Computed values

| crystal | symmetry | system | experiment | functional | remark | theoretical band gap [eV] |
|---|---|---|---|---|---|---|
| Al1 O6 Sb1 Sr2 | Fm-3m | at 10 GPa | - | GGA-PBE | - | 2.50 |
| Ge3Si3N8 | Pm | -0.5% uniaxial strain along [100] | - | HSE06@PBE | - | 4.61 |
| Al1 N1 | - | (0001) biaxial strain, ε$_{∥}$ = -2.4%, ε$_{⊥}$ = 0 | unstrained Al1 N1 (adamantine, P63mc): band gap = 6.2 eV (300 K) | HSE | - | 6.36 |
| ordered In$_{0.5}$Ga$_{0.25}$Al$_{0.25}$Sb | R3m | - | - | GGA-PBEsol | - | 0.00 |
| ordered In$_{0.2}$Ga$_{0.6}$Al$_{0.2}$P | R3m | (0001) biaxial strain, ε$_{∥}$ = +2.25%, ε$_{⊥}$ = 0 | - | HSE03 | - | 1.67 |
| Hf1 In2 Mg1 O6 | P-3m1 | +2.25% strain applied along the [11-20] axis | - | HSE06@PBE | - | 2.98 |
| ordered Mg$_{0.25}$Cd$_{0.25}$Zn$_{0.5}$O | Amm2 | -0.75% strain applied along the [010] axis | - | HSE06@PBE | - | 2.24 |
| Cd1 O3 Sn1 | R32 | under biaxial strain of +3% in the (0001) plane | unstrained Cd1 O3 Sn1 (perovskite): band gap = 3.0 eV | HSE | - | 1.86 |
| α-CsCl | Pm-3m | - | band gap = 8.3 eV (CsCl type, mostly low-temperature values) | GW (G0W0@PBE) | - | 7.49 |
| K5CuSb2 | R-3m | -2.4% biaxial strain in the (0001) plane | - | PBEsol0 | - | 2.31 |
| Bi1 Nb1 O6 Sr2 | Pmm2 | - | - | HSE | - | 2.27 |
| Co1 Ni1 Si1 Zn1 | F-43m | at 6 GPa | - | SCAN | - | 0.00 |
| Au3 Nb1 S1 Se3 | R3m | - | - | revPBE | - | 0.54 |
| SnSTe | R3m | on the lattice of MoSTe | - | HSEsol | - | 0.00 |
| ordered Hf$_{0.5}$Zr$_{0.25}$Ti$_{0.25}$O$_{2}$ | P2 | +1.6% strain applied along the [001] axis | - | GGA-PBE | - | 3.01 |
| RuCoB2 | I-4m2 | - | - | r²SCAN | - | 0.00 |
| AuBi | P4/mmm | - | - | r²SCAN | - | 0.00 |
| N2 O1 Si2 | Cmc2$_{1}$ | (010) biaxial strain, ε$_{∥}$ = -3.6%, ε$_{⊥}$ = 0 | - | HSE06@PBE | - | 7.17 |
| CsNaSe | F-43m | - | - | GW (G0W0@LDA) | - | 2.62 |
| Li2 O3 Si1 | Cmc2$_{1}$ | under biaxial strain of -0.8% in the (100) plane | - | HSE06@PBE | - | 7.39 |
| Bi2 Ge1 Sb2 Se7 | P3m1 | - | - | HSE06@PBE | doubtful: the step to a band edge, which was taken from another method's bands, may not hold here | 0.33 |
| Nb1 O4 Ru1 | Cmmm | under +2.25% shear between [100] and [010] | - | GGA-PBEsol | - | 0.00 |
| cubic perovskite RbMgF3 | Pm-3m | - | - | GW (G0W0@PBE) | - | 10.86 |
| gahnite (ZnAl$_{2}$O$_{4}$) | - | under biaxial strain of +2.4% in the (001) plane | - | PBEsol+U | - | 4.12 |